| formula | symmetry | theory | remark | formation energy [eV per atom] |
|---|---|---|---|---|
| Cd$_{4}$HgTe$_{5}$ | Cm, monoclinic | MACE-MPA-0+D3(BJ) (machine-learned potential) | - | -0.3 |
| L11 PtCu | - | PET-MAD-S 1.6 (machine-learned potential) | - | -0.2 |
| Si$_{3}$C$_{2}$Ge | Cm, monoclinic | PBEsol | - | 0.1 |
| HfZr$_{2}$GeO$_{8}$ | C222, orthorhombic | PBE | doubtful: it includes the strain energy of another functional's geometry | -2.9 |
| IrCoCu4Al6 | P2/m | SevenNet-l3i5 (machine-learned potential) | - | -0.3 |
| La$_{2}$CrNiO$_{6}$ | R$\bar{3}$, rhombohedral | PBE | doubtful: it includes the strain energy of another functional's geometry | -2.3 |
| Sn$_{7}$GeO$_{8}$ | Cm, monoclinic | rev-vdW-DF2 | - | -1.3 |
| HfWSe$_{8}$ | P422, tetragonal | MACE-MPA-0 (machine-learned potential) | - | -0.5 |
| TiNbAl$_{6}$ | C2/m, monoclinic | RPBE | doubtful: it includes the strain energy of another functional's geometry | -0.4 |
| Mg2CdHgTe4 | Cm | PET-OMat-S (machine-learned potential) | - | -0.6 |
| HfPdTe$_{2}$S$_{2}$ | P2/m, monoclinic | rev-vdW-DF2 | doubtful: it includes the strain energy of another functional's geometry | -0.7 |
| Mo$_{2}$SSe$_{2}$Te | P3m1, trigonal | PET-MAD-S 1.6 (machine-learned potential) | doubtful: it includes the strain energy of another functional's geometry | -0.7 |